Computed values

DFT (PBEsol) predicts that GaAlN2 (Pmn21) has a cell volume per atom of 10.9 Å^3/atom.
DFT (LDA) predicts that CsMgBiBr<sub>6</sub> (P312, No. 149) has an enthalpy of formation of -1.51 eV/atom.